Calculated properties

Task: estimate the PBEsol result for a (110)-oriented surface of NbO (niobium monoxide) (Pm-3m, #221) (7.9 Å slab).
Answer: average nearest-neighbor distance 2.052 Å, vertical distance between the film's topmost and bottommost nuclei 6.003 Å and minimum nearest-neighbour distance 2.028 Å

Task: estimate the GW (G₀W₀@PBE) result for cubic STO (Pm-3m, #221).
Answer: calculated band gap 3.27 eV
In experiments on it, the band gap is 3.2 eV (cubic perovskite).

Q: What does PBE give for Vac_Sb^0 in indium antimonide-I (supercell size: 32 atoms, chemical potential limit: In-rich)?
A: The formation enthalpy is 1.93 eV.

Q: What does PBE+D3(BJ) give for a two-dimensional (2D) nanosheet of TlGa3Ge4Te4 (Cm, #8) (2 layers thick) (remark: doubtful)?
A: The ionization potential (IP) is 4.48 eV.

Task: estimate the HSE06@PBE result for the (11-20) surface of GaAlN2 (P3m1) (6.2 Å film).
Answer: calculated minimum direct band gap 3.613 eV

Task: estimate the PBE result for the ordered In0.75Ga0.25Te (100) surface (I-42m, #121) (12.3 Å slab) (remark: doubtful: it includes the strain energy of another functional's geometry).
Answer: surface formation energy 0.13 J m⁻²

Task: estimate the PBEsol result for Si_Ga (site 1 of 2) in defect chalcopyrite zinc thiogallate (I-4, #82) (1 out of 10).
Answer: substitutional energy 1.94 eV

Task: estimate the r2SCAN result for a (101) film of CaFe2P2 (about 7 Å thick, with Sb for the outermost P) (remark: doubtful).
Answer: E_vac − EF 4.72 eV